Simulation summary

- a-HfO2 with an OH site density of 6.7 sites/nm², reaction OH* + Hacac → acac* + H2O (Hacac = acetylacetone (enol)), lateral cell area: 1.19 nm²: r2SCAN+rVV10 (remark: one patch of a glass that a learned potential made) final-state (FS) bond length of the new Hf–O bond 2.19 Å
- OH-terminated α-cristobalite SiO2(101), 4.9 single SiOH/nm², reaction Zr-O-H* + Hf(NMe2)4 → Zr-O-Hf(NMe2)3* + HNMe2 (next cycle's ligand exchange; following O-H* + ZrCl4 → O-ZrCl3* + HCl and then O-ZrCl3* + H2O → O-ZrCl2(OH)* + HCl and then O-ZrCl2(OH)* + H2O → O-ZrCl(OH)2* + HCl and then O-ZrCl(OH)2* + H2O → O-Zr(OH)3* + HCl; the grafted Zr is bonded to one O and one OH of the surface), 1.63 nm² slab cell: r2SCAN+rVV10 formed Hf-O bond length in the final state (FS) 2.40 Å